monoclinic (P21/c) ZrO2 with Al on 6.25% of the cation sites, Ge on 3.12% of the cation sites and compensating vacancies on 1.56% of the O sites, stress-free, one quasi-random Zr29Al2GeO63 cell / HSE06 (remark: not checked against measurements) / shortest pseudocubic lattice parameter 5.112 Å / intermediate pseudocubic lattice constant 5.143 Å / longest edge of the pseudocubic cell 5.329 Å
gaseous MoCl3(NH2)⁻, quartet, anion of: amidotrichloromolybdenum / ωB97M-V//ωB97X-D3(BJ) (remark: the doublet is spin-contaminated, so the true gap may differ much) / electronic energy of the doublet relative to the quartet 0.55 eV
Ta(110) with its terrace covered by 3.3 Cl per nm², etch step *TaCl4 + *Cl → TaCl5(g) (the Ta is an adatom, and takes Cl from the terrace), surface area of 1.23 nm² per cell / RPBE//r²SCAN+rVV10 (remark: not checked against measurements) / reaction energy with the separated products as the final state 2.83 eV
CH3CNCH3* dissociation to CH3CNCH2* + H* on the NiSi(111) surface exposing both Ni and Si / r²SCAN+rVV10//rev-vdW-DF2 (remark: not checked against measurements) / ΔE of reaction with adsorbates at infinite separation -0.06 eV